First-principles data

Si (space group No. 227), lithium interstitial at the 90° Shockley partial, Burgers vector 1/6⟨112⟩, line along ⟨110⟩, glide plane (111), core structure: glide set, with the double-period reconstruction, one defect per 15.4 Å of line; r²SCAN; nearest-neighbor distance of Li at the dislocation core, charge state +1 2.62 Å; Loewdin partial charge of the lithium atom at the dislocation core, for overall defect charge +1 0.75 e; core-centre distance of the minimum-energy site, charge +1 1.9 Å; Voronoi excess volume, before segregation, of its most favourable core site at charge +1 3.4 %
GaAs (space group F-43m), interstitial Li at the Ga core of the 90° Shockley partial, Burgers vector 1/6⟨112⟩, line along ⟨110⟩, glide plane (111), core structure: glide set, with the double-period reconstruction, one defect per 16.0 Å of line; r²SCAN; nearest-neighbour distance of Li in the bulk, charge state +1 2.50 Å; q_Löwdin(Li), bulk, defect charge +1 0.76 e